Simulation summary

Mo (110), bare, Mo(CO)6 adsorbed on a full inhibitor layer of methanesulfonic acid (bound by MeSO3H → CH3SO3* + ½ H2; 5.9 per nm²), A = 1.54 nm² per cell / transition-state theory on optB88-vdW//r2SCAN+rVV10 (remark: not checked against measurements; with estimated vibrations) / Arrhenius activation energy for molecular desorption (250 °C): 0.47 eV / common logarithm of k_des in s⁻¹ for the molecularly adsorbed species leaving intact at 150 °C: 10.8 / common logarithm of k_des in s⁻¹ for the molecularly adsorbed species leaving intact at 250 °C: 11.9 / common logarithm of k_des in s⁻¹ for the molecularly adsorbed species leaving intact at 350 °C: 12.6
non-crystalline Si3N4 with 4.3 surface NH2 and 4.3 surface NH per square nanometer, MoO2Cl2 adsorbed on a full inhibitor layer of 1,2-ethanedithiol (bound by ethanedithiol + NH2* → C2H5S2* + NH3; 3.4 per nm²), less one molecule per cell,, A = 1.16 nm² per cell / transition-state theory on r2SCAN+rVV10 (remark: not checked against measurements; one patch of a glass that a learned potential made; the reference layer relaxed to a lower form; the slab has a lower form; with estimated vibrations) / Arrhenius activation energy for molecular desorption (400 °C): 0.81 eV / log10 of the desorption prefactor of the molecularly adsorbed species in s⁻¹ at 400 °C: 18.8 / common logarithm of k_des in s⁻¹ for the molecularly adsorbed species leaving intact at 250 °C: 10.9 / common logarithm of k_des in s⁻¹ for the molecularly adsorbed species leaving intact at 400 °C: 12.7
a-SiO2 (4.1 OH/nm²), tricarbonyl(trimethylenemethane)ruthenium adsorbed on a full inhibitor layer of HCOOH (bound by HCOOH + OH* → CHO2* + H2O; 4.1 per nm²), less one molecule per cell,, A = 1.45 nm² per cell / transition-state theory on ωB97M-V//r2SCAN+rVV10 (remark: not checked against measurements; one patch of a glass that a learned potential made; the slab has a lower form; with estimated vibrations) / Arrhenius activation energy for molecular desorption (250 °C): 0.52 eV / common logarithm of k_des in s⁻¹ for the molecularly adsorbed species leaving intact at 150 °C: 11.3 / common logarithm of k_des in s⁻¹ for the molecularly adsorbed species leaving intact at 250 °C: 12.5
bare W(110), tetrakis(dimethylamido)hafnium adsorbed on a full inhibitor layer of N,N-dimethylaniline (bound by PhNMe2 → C8H10N* + ½ H2; 2.0 per nm²), 1.48 nm² cell / transition-state theory on optB88-vdW//r2SCAN+rVV10 (remark: not checked against measurements; with estimated vibrations) / Arrhenius activation energy for molecular desorption (250 °C): 0.94 eV / common logarithm of k_des in s⁻¹ for the molecularly adsorbed species leaving intact at 150 °C: 7.9 / common logarithm of k_des in s⁻¹ for the molecularly adsorbed species leaving intact at 250 °C: 10.1 / common logarithm of k_des in s⁻¹ for the molecularly adsorbed species leaving intact at 350 °C: 11.5
amorphous Al2O3 with 7.2 OH per nm², pinacolborane adsorbed, 1.11 nm² cell / transition-state theory on ωB97M-V//r2SCAN+rVV10 (remark: not checked against measurements; includes a surface proton's move; one patch of a glass that a learned potential made; the slab has a lower form) / Arrhenius activation energy for molecular desorption (250 °C): 1.27 eV / common logarithm of k_des in s⁻¹ for the molecularly adsorbed species leaving intact at 150 °C: 3.3 / common logarithm of k_des in s⁻¹ for the molecularly adsorbed species leaving intact at 250 °C: 6.2 / common logarithm of k_des in s⁻¹ for the molecularly adsorbed species leaving intact at 350 °C: 8.2 / common logarithm of k_des in s⁻¹ for the molecularly adsorbed species leaving intact at 450 °C: 9.6
Ru (0001), bare, tricarbonyl(2,3-dimethylbutadiene)ruthenium adsorbed on a full inhibitor layer of pyridine (bound by pyridine → pyridine*; 2.5 per nm²), less one molecule per cell,, A = 1.57 nm² per cell / transition-state theory on r2SCAN+rVV10 (remark: not checked against measurements; with estimated vibrations) / Arrhenius activation energy for molecular desorption (250 °C): 3.80 eV / log10 of the desorption prefactor of the molecularly adsorbed species in s⁻¹ at 250 °C: 19.8 / common logarithm of k_des in s⁻¹ for the molecularly adsorbed species leaving intact at 150 °C: -25.5 / common logarithm of k_des in s⁻¹ for the molecularly adsorbed species leaving intact at 250 °C: -16.8 / common logarithm of k_des in s⁻¹ for the molecularly adsorbed species leaving intact at 350 °C: -10.9
a-HfO2 (6.7 OH/nm²), (1,3-cyclohexadiene)(p-cymene)ruthenium adsorbed, A = 1.19 nm² per cell / transition-state theory on r2SCAN+rVV10 (remark: not checked against measurements; one patch of a glass that a learned potential made) / Arrhenius activation energy for molecular desorption (250 °C): 1.34 eV / log10 of the desorption prefactor of the molecularly adsorbed species in s⁻¹ at 250 °C: 18.6 / common logarithm of k_des in s⁻¹ for the molecularly adsorbed species leaving intact at 150 °C: 2.6 / common logarithm of k_des in s⁻¹ for the molecularly adsorbed species leaving intact at 250 °C: 5.7 / common logarithm of k_des in s⁻¹ for the molecularly adsorbed species leaving intact at 350 °C: 7.7 / common logarithm of k_des in s⁻¹ for the molecularly adsorbed species leaving intact at 450 °C: 9.2
bare TiN(100), thiophene adsorbed, 1.16 nm² cell / transition-state theory on r2SCAN+rVV10 (remark: not checked against measurements) / Arrhenius activation energy for molecular desorption (250 °C): 1.25 eV / log10 of the desorption prefactor of the molecularly adsorbed species in s⁻¹ at 250 °C: 18.2 / common logarithm of k_des in s⁻¹ for the molecularly adsorbed species leaving intact at 150 °C: 3.3 / common logarithm of k_des in s⁻¹ for the molecularly adsorbed species leaving intact at 250 °C: 6.2 / common logarithm of k_des in s⁻¹ for the molecularly adsorbed species leaving intact at 350 °C: 8.1 / common logarithm of k_des in s⁻¹ for the molecularly adsorbed species leaving intact at 450 °C: 9.4